Calculated properties

At the DFT (r2SCAN) level, the (221) facet of α-Zr5Si4 shows an E_surf of 1.93 J m⁻².

At the DFT (r2SCAN) level, Cd2ZnInGaAs2Se2S (Cm, #8) shows a mass density of 5.31 g cm⁻³, a ΔE vs. competing phases of 46 meV per atom and an atomization energy per atom of 2.88 eV per atom.